Calculated properties

With PW91, we obtain for Cu3Au-type PtCu3 a near-Fermi-level density of states (DOS, window half-width ≈ 0.2 eV) of 0.431 states/eV per atom and an average Fermi velocity of 6.048 10⁵ m/s.
With PBEsol, we obtain for HgCd5Se5Te [No. 8] a volume of 29.3 Å3/atom.